Computed values

formula	space group	theory	ρ_calc [g/cc]	decomposition energy (negative if stable) [meV per atom]	density of states at the Fermi energy [per eV per atom]
VTi2Sr3N6	Pmmn	GGA-PBEsol	4.91	62	0.21